We ran PBEsol with a finer k-mesh on r²SCAN+rVV10 geometries on a shorted capacitor of polar (Pca21) Hf0.5Zr0.5O2 (001) between W(110) electrodes (8 cation planes thick, ordered alloy, bcc W strained to fit the film, abrupt single-domain model, polarization counted from cubic fluorite, with 1/2 O removed for each outermost cation at its top interface, at the bottom electrode) (remark: the same calculation in r2SCAN+rVV10 missed its lab check; includes any change in the interface's bonding) and found that its change in electron Schottky barrier height on polarization reversal (P away from minus toward the electrode) is -0.33 eV.
When ferroelectric t-PbTiO3(001) (P4mm) between (001)-oriented platinum plates with no voltage across them (17 cation layers, PbO-terminated, -2% biaxial strain, fcc Pt strained to match the film, abrupt interfaces, single domain) is calculated with TASK on r²SCAN+rVV10 geometries (remark: the same calculation in r2SCAN+rVV10 missed its lab check; includes any change in the interface's bonding), the change in electron Schottky barrier height on polarization reversal (P away from minus toward the electrode) is 0.83 eV.
When a shorted capacitor of polar (Pca21) Hf0.5Zr0.5O2 (001) between TiN(110) electrodes (8 cation planes thick, ordered alloy, rock-salt TiN strained to fit the film, abrupt single-domain model, polarization counted from cubic fluorite) is calculated with r²SCAN+rVV10 (remark: this method missed its lab check; includes any change in the interface's bonding), the change in electron Schottky barrier height on polarization reversal (P away from minus toward the electrode) is 1.13 eV, the thick-film-scaled change in the interfacial barrier EC − EF on ferroelectric switching (P away from minus toward the electrode) is 1.67 eV and the screening length λ_eff is 0.135 Å.
When an MFM capacitor at V = 0 (film: Pca21 Hf0.5Zr0.5O2 (001), both electrodes: Mo (110)) (8 cation planes thick, ordered alloy, bcc Mo strained to fit the film, abrupt single-domain model, polarization counted from cubic fluorite, with 1/6 O added for each outermost cation at its top interface, at the top electrode) is calculated with PBEsol with a finer k-mesh on r²SCAN+rVV10 geometries (remark: the same calculation in r2SCAN+rVV10 missed its lab check; includes any change in the interface's bonding), the change in electron Schottky barrier height on polarization reversal (P away from minus toward the electrode) is -0.08 eV.